Calculated properties

formula & case & theory & remark & B–H bond length at the defect (64-site supercell, single k-point) [angstrom] & total magnetic moment (spin contribution) [Bohr magnetons] \\
\hline
InP (indium(III) phosphide) & complex of a H interstitial and a B substitutional on In (H$_{\mathrm{i}}$–B$_{\mathrm{In}}$), charge -1, C3v symmetry & DFT (r2SCAN) & the defect has a further local mode, which wasn't calculated & 1.208 & 0 \\